Calculated properties

formula	case	theory	remark	adsorption energy for molecular (undissociated) adsorption, negative if favourable [eV]
clean (110) surface of tungsten	TaCl5 adsorbed on a full inhibitor layer of (dimethylamino)trimethylsilane (bound by SiMe3(NMe2) → SiC5H14N* + ½ H2; 2.0 per nm²), less one molecule per cell,, surface cell area 1.48 nm²	optB88-vdW//r2SCAN+rVV10	not checked against measurements	-4.62
β-Si3N4(0001) terminated with 6.0 Cl/nm² and 6.0 NH/nm²	butanethiol adsorbed, surface cell area 1.50 nm²	r2SCAN+rVV10	not checked against measurements	-0.37
clean (110) surface of molybdenum	MoCl5 adsorbed on a full inhibitor layer of acetylacetone (enol) (bound by Hacac → C5H7O2* + ½ H2; 3.3 per nm²), less one molecule per cell,, surface cell area 1.54 nm²	optB88-vdW//r2SCAN+rVV10	not checked against measurements	-3.13
a-Ta2O5 slab with 4.7 surface OH per nm²	tricarbonyl(trimethylenemethane)ruthenium adsorbed, surface cell area 1.27 nm²	ωB97M-V//r2SCAN+rVV10	not checked against measurements; one patch of a glass that a learned potential made; the slab has a lower form	-1.04
wurtzite-type CoO(0001) surface with a bridging OH coverage of 5.7 nm⁻² (model of the native oxide of Co)	bis(ethylcyclopentadienyl)ruthenium adsorbed on a full inhibitor layer of aniline (bound by aniline + OH* → C6H6N* + H2O; 3.6 per nm²), surface cell area 1.40 nm²	r2SCAN+rVV10	not checked against measurements	-0.76
methylated amorphous SiO2 (a model of SiOCH), with 2.8 Si-CH3 and 1.4 OH per nm²	(tert-butyl)phosphine adsorbed, 1.45 nm² cell	ωB97M-V//r2SCAN+rVV10	not checked against measurements; one patch of a glass that a learned potential made; the slab may have a lower form	-0.68
bare amorphous Al2O3	MoCl5 adsorbed on a full inhibitor layer of (dimethylamino)trimethylsilane (bound by SiMe3(NMe2) → SiC4H12N* + CH3*; 0.9 per nm²), 1.11 nm² cell	rev-vdW-DF2//r2SCAN+rVV10	not checked against measurements; includes a rearrangement of the surface; one patch of a glass that a learned potential made	-1.28
hydroxylated monoclinic ZrO2(-111), with 4.5 bridging OH per nm²	(cyclopentadienyl)tris(dimethylamido)hafnium adsorbed, 1.33 nm² cell	ωB97M-V//r2SCAN+rVV10	not checked against measurements; a lower, reacted state exists; includes a rearrangement of the surface	-1.57
bare Cu(111)	(cyclopentadienyl)tris(dimethylamido)hafnium adsorbed on a full inhibitor layer of acetic acid (bound by AcOH → C2H3O2* + ½ H2; 6.7 per nm²), 1.48 nm² cell	optB88-vdW//r2SCAN+rVV10	not checked against measurements	-0.77
bare TiN(100) surface	WF6 adsorbed on a full inhibitor layer of bis(dimethylamino)dimethylsilane (bound by SiMe2(NMe2)2 → SiC4H12N* + C2H6N*; 1.1 per nm²), less one molecule per cell,, surface cell area 1.78 nm²	optB88-vdW//r2SCAN+rVV10	not checked against measurements; its electronic state is in doubt	-3.53
a-HfO2 slab with 6.7 surface OH per nm²	MoO2Cl2 adsorbed on a full inhibitor layer of butanethiol (bound by BuSH + OH* → C4H9S* + H2O; 3.3 per nm²), surface cell area 1.19 nm²	r2SCAN+rVV10	not checked against measurements; includes a rearrangement of the surface; one patch of a glass that a learned potential made	-1.25
amorphous WO3 with 4.1 OH per nm² (a model of tungsten's native oxide)	MoCl5 adsorbed on a full inhibitor layer of (dimethylamino)trimethylsilane (bound by SiMe3(NMe2) + H* → SiC3H9* + C2H7N; 2.7 per nm²), less one molecule per cell,, 1.46 nm² cell	r2SCAN+rVV10	not checked against measurements; one patch of a glass that a learned potential made	-0.89
clean (0001) surface of ruthenium	tricarbonyl(1,3-cyclohexadiene)ruthenium adsorbed on a full inhibitor layer of ethanol (bound by EtOH → C2H5O* + ½ H2; 5.7 per nm²), less one molecule per cell,, surface cell area 1.57 nm²	r2SCAN+rVV10	not checked against measurements; it binds more strongly between the inhibitors	-0.68
non-crystalline RuO2 skin on Ru(0001) carrying 3.8 OH groups per nm² (native oxide of ruthenium, modelled)	tricarbonyl(trimethylenemethane)ruthenium adsorbed on a full inhibitor layer of bis(dimethylamino)dimethylsilane (bound by SiMe2(NMe2)2 + H* → SiC4H12N* + C2H7N; 1.9 per nm²), surface cell area 1.57 nm²	rev-vdW-DF2//r2SCAN+rVV10	not checked against measurements; its electronic state is in doubt; one patch of a glass that a learned potential made	-0.47